* trigonal In₄N₃As (space group P3m1), neutral N vacancy (site 2 of 3), 32-site supercell, all Δμ = 0 relative to the elemental phases: optB88-vdW (remark: doubtful: it includes the strain energy of another functional's geometry) energy of formation 1.55 eV
* orthorhombic AlCr (space group Pnma), neutral Cr vacancy (next to 8 Al and 6 Cr), 32-atom supercell, Al-rich conditions: DFT (PBEsol) (remark: doubtful) energy of formation 0.86 eV
* orthorhombic In₅Sc₃ (space group Cmmm), neutral Sc on the In site (site 3 of 3), 32-atom supercell, Sc-rich conditions: r2SCAN meta-GGA energy of formation -0.36 eV
* hexagonal Hf₂CSb (space group P6₃/mmc), neutral Hf on the Sb site, 32-site supercell, all Δμ = 0 relative to the elemental phases: rev-vdW-DF2 (remark: doubtful: it includes the strain energy of another functional's geometry) energy of formation 2.33 eV
* MgLaAgSi2 (space group I-4m2), neutral Ag-on-La antisite, 25-atom cell, from the pure elements: HSE06 hybrid DFT (remark: doubtful: it includes the strain energy of another functional's geometry) energy of formation 3.68 eV
* hexagonal Rh₃Ir₃Mo₂ (space group P6̄m2), neutral Mo on the Ir site, 24-site supercell, all Δμ = 0 relative to the elemental phases: r2SCAN meta-GGA energy of formation 0.24 eV
* monoclinic Ga₇PAs₄Sb₂ (space group C2), neutral As on the Sb site (site 2 of 2), 28-site supercell, all Δμ = 0 relative to the elemental phases: r2SCAN+SOC (remark: doubtful: it includes the strain energy of another functional's geometry) energy of formation -0.60 eV
* Sr2CaMoN4 (space group Pmn21), neutral Ca-on-Sr antisite, 32-atom cell, from the pure elements: DFT (PBEsol) energy of formation -0.33 eV
* orthorhombic Mo₅VTi₂N₄ (space group Pmm2), neutral N self-interstitial, 24-site supercell, all Δμ = 0 relative to the elemental phases: r2SCAN meta-GGA energy of formation -2.94 eV
* triclinic Ga₆InAs₄Sb₃ (space group P1), neutral Sb vacancy (site 1 of 3), 28-site supercell, all Δμ = 0 relative to the elemental phases: HSE06 hybrid DFT (remark: doubtful: it includes the strain energy of another functional's geometry) energy of formation 2.93 eV
* tetragonal Ni₂RhScB (space group P4/mmm), neutral B vacancy, 30-site supercell, all Δμ = 0 relative to the elemental phases: DFT (PBEsol) energy of formation -0.69 eV
* trigonal PdIrBaO₆ (space group P312), neutral H interstitial, 27-site supercell, all Δμ = 0 relative to the elemental phases: r2SCAN+rVV10 energy of formation -1.14 eV
* orthorhombic NiNbTi (space group Ima2), neutral Ni vacancy, 24-site supercell, all Δμ = 0 relative to the elemental phases: DFT (PBEsol) energy of formation 2.31 eV
* monoclinic Sn₂Au₃Ca₂ (space group C2/m), neutral Ca on the Sn site (13-fold site), 42-site supercell, all Δμ = 0 relative to the elemental phases: r2SCAN meta-GGA energy of formation -0.56 eV
* tetragonal NiPtNb₂ (space group P4/mmm), neutral Pt on the Nb site, 32-site supercell, all Δμ = 0 relative to the elemental phases: DFT (PBEsol) energy of formation -0.05 eV
* orthorhombic Tl₃RbI₄ (space group Cmmm), neutral H interstitial, 32-site supercell, all Δμ = 0 relative to the elemental phases: HSE06 hybrid DFT (remark: doubtful: it includes the strain energy of another functional's geometry) energy of formation 2.26 eV